Calculated properties

AlN(10-10), with one F on each top Al and one H on each top N, recoil ejection of AlF from the surface, kick along the outward normal to the group AlF as a whole, which has 3 Al-N bonds to the surface and whose Al lies 1.56 Å below the highest atom, 0.93 nm² cell at 0 K, one trajectory after a recoil of 14.74 eV by r²SCAN molecular dynamics -> pull-back force on AlF at 6.91 fs 5.16 eV/Å, pull-back force on AlF at 14.17 fs 6.26 eV/Å, pull-back force on AlF at 22.4 fs 5.83 eV/Å, pull-back force on AlF at 32.9 fs 4.74 eV/Å, pull-back force on AlF at 46.4 fs 2.72 eV/Å, pull-back force on AlF at 62.9 fs 2.06 eV/Å